| formula | method | remark | result |
|---|---|---|---|
| reaction MoO₂Cl₂* + Si* → MoO₂Cl* + SiCl* on Si-terminated tetragonal MoSi₂(112) | rev-vdW-DF2 | the surface itself rearranges | Mo-Cl bond length in the transition state (breaking bond) 2.43 angstrom; transition-state Cl–Si distance for the bond being formed 2.97 angstrom; imaginary frequency of the transition state (magnitude, rigid slab) 57 cm⁻¹; q_Bader(ads) at the TS -1.92 e; ΔE_ZPE‡ for the forward reaction -0.02 eV |
| MoOCl₃* + Al* → MoOCl₂* + AlCl* step on the (110) surface of Mo | rev-vdW-DF2 | the saddle is mainly another motion than the bond's breaking; further bonds break past the saddle | Mo-Cl bond length in the transition state (breaking bond) 2.56 angstrom; transition-state Cl–Al distance for the bond being formed 3.08 angstrom; imaginary frequency of the transition state (magnitude, rigid slab) 83 cm⁻¹; q_Bader(ads) at the TS -1.66 e; ΔE_ZPE‡ for the forward reaction -0.02 eV |